At the r2SCAN meta-GGA level, hexagonal AlBeB (P-6m2, hexagonal) shows an E_form of 0.20 eV atom⁻¹.

According to r2SCAN+rVV10, half-Heusler BiCoHf (F-43m, cubic) has a calculated energy band gap of 1.13 eV.

At the r2SCAN+U level, orthorhombic Ta2Ti2ZnCu2O12 (P222, orthorhombic) shows an E_form of -2.56 eV atom⁻¹.

According to r2SCAN's bands fitted to HSE06's (with spin-orbit coupling), rhombohedral Sn2Na2Rb2Sb2BrCl (R3m, rhombohedral) (temperature: 600, bands: hse06, carriers: electrons, doping: 19) has a HSE06+SOC band gap of the bands used of 1.28 eV.

At the r2SCAN meta-GGA level, monoclinic Fe4Ba3Li2As6 (C2/m, monoclinic) shows a shear modulus μ of 32 GPa and a Young's modulus of 79 GPa.

At the an independent-particle absorption spectrum (r2SCAN+rVV10, shifted to HSE06's gap) level, tetragonal BaTl4Se7 (P4212, tetragonal) (remark: by direct transitions alone, 0.12 eV above the indirect gap) shows an E(α = 1 μm⁻¹) of 1.33 eV.

According to r2SCAN+rVV10, SrSi2O5 (Pnma) has an E_form of -3.19 eV atom⁻¹.

According to r2SCAN+rVV10, monoclinic Bi2In2RbCs5As2(112) (C2/m, monoclinic) has a surface energy γ of 0.26 J m-2.

According to r2SCAN meta-GGA, orthorhombic NiCaO3(130) (Cmcm, orthorhombic) (nonmagnetic calculation) has an ionization potential (IP) of 4.55 eV.

According to r2SCAN, from the Fermi surface, Au2SnSb (Pmmn) has a directionally averaged Drude plasma energy of 6.69 eV.

According to r2SCAN+rVV10, rhombohedral Th3O4S (R-3m, rhombohedral) has a B0 of 160 GPa.

At the Ziman's formula (on r2SCAN's electron-phonon coupling, with PBEsol's spin-orbit correction) level, Ta5W4B2 (Cmmm) (spin-orbit: if heavy) shows a temperature coefficient of the phonon-limited resistivity at 300 K (r2SCAN, with any spin-orbit correction) of 0.371 % per K.